{"formula": "intermetallic CrAl4", "sg": "I4/m", "xc": "HSE06", "density of states within about 0.2 eV of the Fermi level [states/eV per atom]": 0.227, "spin polarisation near the Fermi level [%]": -3.07, "largest spin moment on one atom [μB]": 0.890}
{"formula": "Al4GaN2P3", "sg": "I-4m2", "case": "-0.5% [001] uniaxial strain", "xc": "HSE06", "lattice constant a [Å]": 3.584, "lattice constant c [Å]": 24.42, "density [g/cm³]": 3.162, "mean distance to the nearest neighbour [Å]": 2.119, "shortest distance from N to its first shell of neighbours [Å]": 2.000, "longest distance from N to its first shell of neighbours [Å]": 2.005}
{"formula": "intermetallic Mn5ZnGa4", "sg": "P4/mmm", "case": "(001) plane strained biaxially by +1.6%", "xc": "SevenNet-0 (machine-learned potential)", "volume [Å³/atom]": 14}
{"formula": "Pb2SnHg2Te5 (lead tin mercury telluride)", "sg": "R3m", "xc": "HSE06", "remark": "doubtful: it includes the strain energy of another functional's geometry", "energy of formation [eV/atom]": -0.3}
{"formula": "intermetallic MnRu2Al3", "sg": "P4/mmm", "xc": "PBEsol", "density [g/cm³]": 7.120, "mean distance to the nearest neighbour [Å]": 2.546, "lattice constant a [Å]": 2.994, "lattice constant c [Å]": 8.796, "mean distance from the Ru site to its 8 nearest neighbours [Å]": 2.560}
{"formula": "C4H10NO5Re", "sg": "Pca21", "case": "at 2 GPa", "xc": "HSE06+D3", "calculated smallest direct gap [eV]": 5.171}
{"formula": "intermetallic IrCu11", "sg": "C2/m", "xc": "r2SCAN", "density [g/cm³]": 10.51, "mean distance to the nearest neighbour [Å]": 2.516, "lattice constant a [Å]": 8.497, "lattice constant b [Å]": 7.716, "lattice constant c [Å]": 4.383, "β of the conventional cell [°]": 101.4}
{"formula": "Pb3GeTeSSe2", "sg": "C2/m", "case": "constrained to the Pb3SnTeSSe2 lattice", "xc": "WC", "calculated smallest direct gap [eV]": 0.503}
{"formula": "Ag2CoSiTe4", "sg": "I-42m", "case": "+1.6% biaxial strain in the (001) plane", "xc": "r2SCAN", "largest spin moment on one atom [μB]": 2.325, "energy relative to the unstrained cell [meV/atom]": 2.234, "mean in-plane stress, positive in tension [GPa]": 0.793}
{"formula": "intermetallic SrCu3Al2", "sg": "P6/mmm", "xc": "HSE06", "energy of formation [eV/atom]": -0.2}
{"formula": "Cs2SnF6 (cesium tin fluoride)", "sg": "Fm-3m", "xc": "PBEsol", "Poisson's ratio (Hill average)": 0.311, "longitudinal speed of sound in a polycrystal [km/s]": 2.292, "transverse speed of sound in a polycrystal [km/s]": 1.200, "elastic Debye temperature [K]": 144.8}
{"formula": "intermetallic Sc2CoGa", "sg": "P4/mmm", "xc": "r2SCAN+SOC", "net moment [μB/atom]": 0.2}
{"formula": "intermetallic ZrNi2Hg3", "sg": "P6/mmm", "xc": "r2SCAN", "energy of formation [eV/atom]": 0.3}
{"formula": "KRb2Pb2Cl8 (potassium rubidium lead chloride)", "sg": "P-1", "xc": "PET-MAD-S 1.6 (machine-learned potential)", "lowest optical phonon at the zone centre (negative if imaginary) [cm⁻¹]": 30.11}
{"formula": "GdCoGe3 (gadolinium cobalt germanide)", "sg": "I4mm", "xc": "PBEsol", "density of states within about 0.2 eV of the Fermi level [states/eV per atom]": 0.388, "spin polarisation near the Fermi level [%]": -15.62, "shear modulus (Hill average) [GPa]": 55.26, "Young's modulus (Hill average) [GPa]": 142.0, "elastic constant C11 [GPa]": 192.8, "elastic constant C12 [GPa]": 65.24}
{"formula": "intermetallic Nb2Fe3Al", "sg": "P4/mmm", "xc": "PBEsol", "energy of formation [eV/atom]": -0.2}